Calculated properties

compound, space group, theory, result
orthorhombic SrMg2In6, "Immm, no. 71", r2SCAN, unscreened Drude ħω_p 4.11 eV; smallest principal Drude plasma energy ħω_p 3.12 eV; lowest plasmon energy 11.14 eV; quasi-static Q_LSPR (−ε1/ε2) at 633 nm 0.16; solar-weighted absorptance of an optically thick sample 37 %; light transmittance τv of a 10 nm layer 14 %
monoclinic La3Au2Ge4, "C2/m, no. 12", r2SCAN, average Bader volume of La 22.8 Å^3; average Bader volume of Au 26.7 Å^3; average Bader volume of Ge 23.4 Å^3
monoclinic C10H8CdCl2I2N2, "P21/c, no. 14", r²SCAN+rVV10, mean atoms-in-molecules (AIM) charge on N -1.33 e; mean atoms-in-molecules (AIM) charge on H 0.10 e; mean atoms-in-molecules (AIM) charge on Cd 1.03 e; mean atoms-in-molecules (AIM) charge on C 0.23 e; mean atoms-in-molecules (AIM) charge on I -0.53 e; mean atoms-in-molecules (AIM) charge on Cl -0.23 e
hexagonal Zr5InSi3, "P63/mcm, no. 193", r2SCAN, second-order elastic constant C11 192 GPa; second-order elastic constant C12 116 GPa; second-order elastic constant C13 73.0 GPa; second-order elastic constant C33 217 GPa; second-order elastic constant C44 44.9 GPa